{"compound": "Te5Se7", "space_group": "P1", "method": "PBEsol", "lattice constant a [Å]": 5.512, "lattice constant b [Å]": 8.231, "lattice constant c [Å]": 8.320}
{"compound": "Ge₂Si₃C₃Sn₂", "space_group": "P3m1", "method": "PBEsol", "lattice constant a [Å]": 3.587, "lattice constant c [Å]": 14.90}
{"compound": "ordered In₀.₅Ga₀.₅Sb", "space_group": "Cm", "method": "r²SCAN", "lattice constant a [Å]": 23.35, "lattice constant b [Å]": 4.490, "lattice constant c [Å]": 7.775, "β of the conventional cell [°]": 109.4}
{"compound": "SnGeSi", "space_group": "C2/m", "method": "PBEsol", "lattice constant a [Å]": 13.70, "lattice constant b [Å]": 4.172, "lattice constant c [Å]": 5.886, "density [g/cm³]": 4.788, "mean distance to the nearest neighbour [Å]": 2.447, "β of the conventional cell [°]": 115.2}
{"compound": "ZnCd3Te4", "space_group": "P-43m", "method": "LDA", "lattice constant a [Å]": 6.304, "density [g/cm³]": 6.052, "mean distance to the nearest neighbour [Å]": 2.674, "mean distance from Te to its 4 nearest neighbours [Å]": 2.731}
{"compound": "LiRhO₂", "space_group": "I4₁/amd", "method": "PBE", "lattice constant a [Å]": 6.057, "lattice constant c [Å]": 8.569}
{"compound": "CoRu", "space_group": "Cmcm", "method": "PBEsol", "lattice constant a [Å]": 2.557, "lattice constant b [Å]": 9.335, "lattice constant c [Å]": 3.915, "density [g/cm³]": 11.38, "mean distance to the nearest neighbour [Å]": 2.392, "shortest distance between two atoms [Å]": 2.324}
{"compound": "PbGe3", "space_group": "P63mc", "method": "PBEsol", "lattice constant a [Å]": 4.213, "lattice constant c [Å]": 14.02}